[PBEsol] mercury zinc telluride Hg3Zn2Te5 in R3m, No. 160, (11-20) surface plane, t_film = 6.7 Å: surface energy γ = 0.2 J m⁻²
[HISS+SOC] Bi2O2Se in C2/c, (100) surface, 8.3 Å film (remark: doubtful: it includes the strain energy of another functional's geometry): surface energy γ = 0.1 J m⁻²
[OFR2] Ca2Pd3 in P4/mbm, (100) surface, 14.0 Å film (remark: doubtful: it includes the strain energy of another functional's geometry): surface energy γ = 1.0 J m⁻²
[r2SCAN] fluorite calcium fluoride, (311) surface plane, t_film = 8.2 Å: surface energy γ = 1.2 J m⁻² [expt.: CaF2 (Fm-3m): surface energy = 0.45 J/m² (298 K)]
[r2SCAN] yttrium lutetium scandium oxide Y2LuScO6 in P-6m2, No. 187, (11-20) surface plane, t_film = 3.6 Å: surface energy γ = 1.2 J m⁻²
[MACE-MPA-0 (machine-learned potential)] Sc6Au5Ga in Cmmm, (010) surface, 7.1 Å film: surface energy γ = 1.0 J m⁻²
[PET-OMat-S (machine-learned potential)] Au9Sn intermetallic in C2/m, No. 12, (010) surface plane, t_film = 6.2 Å: surface energy γ = 0.8 J m⁻²
[MACE-MPA-0 (machine-learned potential)] Hf2Rh2Au in P4/mbm, (100) surface, 11.0 Å film: surface energy γ = 1.6 J m⁻²
[HSE06] strontium nickel germanide SrNiGe2 in Cmmm, No. 65, (100) surface plane, t_film = 8.3 Å (remark: doubtful: it includes the strain energy of another functional's geometry): surface energy γ = 0.9 J m⁻²
[r2SCAN] chromium iron silicide CrFeSi in F-43m, No. 216, (110) surface plane, t_film = 13.1 Å: surface energy γ = 3.0 J m⁻²
[HSE06] anticotunnite lithia, (010) surface plane, t_film = 4.6 Å: surface energy γ = 0.8 J m⁻²
[r2SCAN] strontium iridium nitride Sr2IrN2 in I4/mmm, No. 139, (001) surface plane, t_film = 18.6 Å: surface energy γ = 0.8 J m⁻²